Simulation summary

Q: What does r2SCAN+SOC give for SrYAuS3 (space group Cmcm)?
A: The energy of formation is -1.81 eV per atom.

Q: What does DFT (PBEsol) give for In6P2As3Sb (space group P3m1)?
A: The energy of formation is -0.15 eV per atom.

Q: What does PET-OMAD-S (machine-learned potential) give for SrCaMgAsSb (space group Cmc2_1)?
A: The shear modulus (Hill average) is 24.75 GPa, the Young's modulus (Hill average) is 61.02 GPa, the Poisson's ratio (Hill average) is 0.233, the longitudinal speed of sound in a polycrystal is 4.200 km/s, the transverse speed of sound in a polycrystal is 2.478 km/s and the elastic Debye temperature is 266.9 K.

Task: estimate the DFT (PBEsol) result for Na3Ba2CaP2Sb (space group Amm2).
Answer: bulk modulus 36 GPa

Q: What does DFT (PBEsol) give for Sr6PbO8 (space group Fm-3m)?
A: The shear modulus (Hill average) is 50.52 GPa, the Young's modulus (Hill average) is 126.9 GPa, the elastic constant C11 is 162.7 GPa, the elastic constant C12 is 48.72 GPa and the elastic constant C44 is 46.61 GPa.

Q: What does HSEsol give for ScSi2 (scandium disilicide) (space group Cmcm) (on the lattice of ScGe2)?
A: The calculated band gap is 0.00 eV.

Q: What does DFT (PBEsol) give for beta-tungsten monoboride (+2.4% uniaxial strain along [010])?
A: The density of states within about 0.2 eV of the Fermi level is 0.409 states/eV per atom, the mean Fermi velocity is 6.708 10⁵ m/s, the energy relative to the unstrained cell is 5.913 meV/atom and the uniaxial stress, positive in tension is 7.649 GPa.

Task: estimate the PET-OMat-S (machine-learned potential) result for Ti3MoCu2 (space group P-3m1).
Answer: bulk modulus 138 GPa